- methylated amorphous SiO2 (a model of SiOCH), with 2.8 Si-CH3 and 1.4 OH per nm², reaction O-H* + BuCN → O-(BuCN·H)* (BuCN = pentanenitrile), 1.45 nm² cell: rev-vdW-DF2//r2SCAN+rVV10 (remark: r2SCAN+rVV10 missed its lab check on barriers; one patch of a glass that a learned potential made; the slab may have a lower form) activation barrier (from the adsorbed state) 2.00 eV, transition-state energy (relative to the separated reactants) 1.14 eV
- mono-H-terminated Si(100)-(2×1) (one H bonded to each dimer atom), etch step (*Si)SiF3 + H2O(g) → *SiH + SiF3(OH)(g) (H2O breaking the last Si-Si back bond; once the site has reacted with 2 HF), surface area of 1.18 nm² per cell: rev-vdW-DF2//r2SCAN+rVV10 (remark: r2SCAN+rVV10 missed its lab check on barriers) activation barrier (from the adsorbed state) 1.49 eV, transition-state energy (relative to the separated reactants) 1.28 eV, reverse barrier (from the adsorbed products) 2.64 eV, overall barrier (largest rise from any state to a later one, desorption included) 1.49 eV